Computed values

At the RS-DDH level, BaSrCdTeO6 (Cm) shows a calculated minimum direct energy gap of 3.871 eV.
At the HISS+SOC level, ordered HgGeP1.5Sb0.5 (C2) shows a calculated minimum direct energy gap of 0.726 eV and a direction-averaged hole mass mh (harmonic mean) of 0.105 m_0.